## Mn2Fe2InGa3 [Fmmm]
SevenNet-l3i5 (machine-learned potential) results
remark: not the ground state
shear modulus (Hill average): 38.27 GPa
Young's modulus (Hill average): 100.7 GPa
highest zone-centre vibration of the computed cell: 282.6 cm⁻¹
Poisson's ratio (Hill average): 0.316
longitudinal speed of sound in a polycrystal: 4.216 km/s
transverse speed of sound in a polycrystal: 2.185 km/s

## CaCu2SSe3Sn [Cm]
PET-OMat-S (machine-learned potential) results
shear modulus (Hill average): 12.37 GPa
Young's modulus (Hill average): 34.21 GPa
Poisson's ratio (Hill average): 0.384
longitudinal speed of sound in a polycrystal: 3.797 km/s
transverse speed of sound in a polycrystal: 1.651 km/s
elastic Debye temperature: 188.9 K

## BrIS2Ta [P-1]
rVV10 results
shear modulus (Hill average): 13.46 GPa
Young's modulus (Hill average): 34.40 GPa
Poisson's ratio (Hill average): 0.278

## antiperovskite BiMg3N
PET-OMat-S+D3(BJ) (machine-learned potential) results
shear modulus (Hill average): 52.11 GPa
Young's modulus (Hill average): 128.2 GPa
elastic constant C11: 134.6 GPa
elastic constant C12: 51.64 GPa
elastic constant C44: 60.71 GPa
Poisson's ratio (Hill average): 0.230

## ordered CoAlSi0.75Ge0.25 [I4mm]
SevenNet-l3i5 (machine-learned potential) results
shear modulus (Hill average): 31.39 GPa
Young's modulus (Hill average): 87.67 GPa
highest zone-centre vibration of the computed cell: 366.4 cm⁻¹
energy of mixing from CoAlGe and CoAlSi in the P4/nmm structure: -2.834 meV/atom
Poisson's ratio (Hill average): 0.397
longitudinal speed of sound in a polycrystal: 6.003 km/s

## AlMo7 [P4/mmm]
EAM (force field) results
shear modulus (Hill average): 99.82 GPa
Young's modulus (Hill average): 258.4 GPa
elastic constant C11: 343.0 GPa
elastic constant C12: 152.2 GPa
elastic constant C13: 136.0 GPa
elastic constant C33: 351.1 GPa

## BMg2OSc6 [Fm-3m]
PBEsol results
shear modulus (Hill average): 35.18 GPa
Young's modulus (Hill average): 91.98 GPa
elastic constant C11: 102.6 GPa
elastic constant C12: 68.15 GPa
elastic constant C44: 56.56 GPa
Poisson's ratio (Hill average): 0.307

## BiCa2LaO6 [C2/m]
MACE-MPA-0 (machine-learned potential) results
shear modulus (Hill average): 45.47 GPa
Young's modulus (Hill average): 119.9 GPa
Poisson's ratio (Hill average): 0.319
longitudinal speed of sound in a polycrystal: 5.541 km/s
transverse speed of sound in a polycrystal: 2.858 km/s
elastic Debye temperature: 381.0 K